Simulation summary

formula & system & method & remark & result \\
\hline
trisilylamine adsorbed on Si(100)-(2×1), with one NH2 and one H on each dimer, and every NH2 on the same side of the row & coverage 0.85 per nm², intact & RPBE-D3//r²SCAN+rVV10 & not checked against measurements & adsorption energy (negative if bound) -0.47 eV \\
I* on Ir(111) & - & rev-vdW-DF2 & this method missed its lab check & adsorption energy E_ads (negative = bound) -3.13 eV; formation energy (reference species: HI(g), H2(g)) -2.00 eV \\
adsorbed HF on bare Ta(110) & coverage 0.81 per nm², intact & RPA@PBEsol//r²SCAN+rVV10 & not checked against measurements; at best metastable, as a reacted form is lower in r2SCAN+rVV10 & adsorption energy (negative if bound) -0.08 eV \\
hexafluorobutadiene adsorbed on bare monoclinic HfO2(-111) & coverage 0.76 per nm², intact & rev-vdW-DF2//r²SCAN+rVV10 & not checked against measurements; at best metastable, as a reacted form is lower in r2SCAN+rVV10 & adsorption energy (negative if bound) -1.53 eV \\
CO* on O-precovered Ru(0001), 5.9 O nm⁻² & 1.02 nm² cell & optB88-vdW//rev-vdW-DF2 & the same calculation in rev-vdW-DF2 missed its lab check on clean surfaces & adsorption energy E_ads (negative = bound) -1.86 eV; change in E_ads with respect to the pristine surface (positive = less strongly bound) 0.13 eV \\
HfCl4 on 1 ML H-capped Ge(110) (one H atop each top Ge) & coverage 0.74 per nm², intact & r²SCAN+rVV10 & not checked against measurements & adsorption energy (negative if bound) -0.39 eV \\
AsEt3 adsorbed on α-cristobalite SiO2(101) with 4.9 single silanols per nm² & coverage 0.61 per nm², intact & RPBE-D3//r²SCAN+rVV10 & the same calculation in r2SCAN+rVV10 missed its lab check & adsorption energy (negative if bound) -0.65 eV \\
HCl adsorbed on bare α-Al2O3(1-102) & coverage 0.82 per nm², intact & HSE06-D3//r²SCAN+rVV10 & not checked against measurements; at best metastable, as a reacted form is lower in r2SCAN+rVV10 & adsorption energy (negative if bound) -0.56 eV \\
HCOOH adsorbed on Rh(111) precovered with 4.0 C per nm² & 1.01 nm² cell & rev-vdW-DF2 & this method missed its lab check on clean surfaces & adsorption energy E_ads (negative = bound) -0.79 eV \\
SiH2/C54-TiSi2(001) adsorption system with a bare substrate & coverage 0.64 per nm², intact & r²SCAN+rVV10 & not checked against measurements; the thin slab distorts; the surface is metastable, as it has a lower form & adsorption energy (negative if bound) -3.81 eV \\
H2 adsorbed on β-Si3N4(0001) with 6.0 NH2 and 6.0 NH per nm² & coverage 0.67 per nm², intact & RPBE-D3//r²SCAN+rVV10 & not checked against measurements & adsorption energy (negative if bound) -0.08 eV \\
Si2Cl6 on clean monoclinic ZrO2(-111) & coverage 0.75 per nm², intact & HSE06-D3//r²SCAN+rVV10 & not checked against measurements; at best metastable, as a reacted form is lower in r2SCAN+rVV10 & adsorption energy (negative if bound) -2.45 eV \\
C6H6 adsorbed on the Si-terminated (10-11) surface of hexagonal MoSi2 & - & rev-vdW-DF2 & this method missed its lab check & adsorption energy E_ads (negative = bound) -0.49 eV; formation energy (reference species: CH4(g), H2(g)) 5.87 eV \\
H2O adsorbed on GaN(0001), with OH on three in four of the top Ga atoms and H2O on the rest & coverage 0.95 per nm², intact & rev-vdW-DF2//r²SCAN+rVV10 & not checked against measurements; the slab has an unscreened polarization field; the surface is metastable, as it has a lower form; a bond of the surface opens & adsorption energy (negative if bound) -0.75 eV \\
SiH3(NMe2) adsorbed on hydroxylated β-Ga2O3(010), with 5.8 terminal OH and 5.8 bridging OH per nm² & coverage 0.73 per nm², intact & HSE06-D3//r²SCAN+rVV10 & not checked against measurements & adsorption energy (negative if bound) -0.77 eV \\
SiH3Cl on δ-Ni2Si(100), Ni-terminated, in the b < a < c axis setting & - & r²SCAN+rVV10//rev-vdW-DF2 & the same calculation in rev-vdW-DF2 missed its lab check & adsorption energy E_ads (negative = bound) -2.12 eV; formation energy w.r.t. SiH4(g) + HCl(g) + H2(g) -2.91 eV \\
AlH(CH3)2 adsorbed on Al/Co-terminated CoAl(110) & - & RPBE//rev-vdW-DF2 & the same calculation in rev-vdW-DF2 missed its lab check; some starts fell apart, so it may be short-lived & adsorption energy E_ads (negative = bound) -1.82 eV; formation energy w.r.t. Al(s) + CH4(g) + H2(g) 0.00 eV \\
MgCp2 adsorbed on bare bixbyite Y2O3(111) & coverage 0.52 per nm², intact & ωB97M-V//r²SCAN+rVV10 & not checked against measurements; partly dissociated, with a bond stretched by over 18% & adsorption energy (negative if bound) -2.40 eV \\
I* on Ni(111) & - & RPBE//rev-vdW-DF2 & the same calculation in rev-vdW-DF2 missed its lab check & adsorption energy E_ads (negative = bound) -2.49 eV; formation energy (reference species: HI(g), H2(g)) -1.46 eV \\
H2S on an unpassivated rutile TiO2(110) surface & coverage 0.87 per nm², intact & RPA@PBEsol//r²SCAN+rVV10 & depends on the slab's thickness & adsorption energy (negative if bound) -0.69 eV \\
benzene adsorbed on bare NiAl(110) & coverage 1.08 per nm², intact & r²SCAN+rVV10 & this method missed its lab check & adsorption energy (negative if bound) -0.52 eV \\
iPrOH adsorbed on bare amorphous InGaZnO4 & coverage 0.86 per nm², intact & HSE06-D3//r²SCAN+rVV10 & not checked against measurements; one small patch, and a learned potential made the glass & adsorption energy (negative if bound) -1.76 eV \\
CH3C(CH2)NCCH2 adspecies on the Si termination of CoSi2(111) & - & r²SCAN+rVV10//rev-vdW-DF2 & the same calculation in rev-vdW-DF2 missed its lab check & adsorption energy E_ads (negative = bound) -2.73 eV; formation energy w.r.t. CH4(g) + NH3(g) + H2(g) 5.64 eV \\
iPrOH adsorbed on bare β-Mo2N(001) & coverage 0.69 per nm², intact & vdW-DF2 & the same calculation in r2SCAN+rVV10 missed its lab check; the surface is metastable, as it has a lower form & adsorption energy (negative if bound) -0.89 eV \\
Cl adatom on Mo(110) precovered with 7.1 N atoms per nm² & 1.12 nm² cell & RPBE//rev-vdW-DF2 & the same calculation in rev-vdW-DF2 missed its lab check on clean surfaces; the layer rearranges into a higher form than its reference, and a lower one may exist & adsorption energy E_ads (negative = bound) -3.16 eV; change in E_ads with respect to the pristine surface (positive = less strongly bound) 0.67 eV \\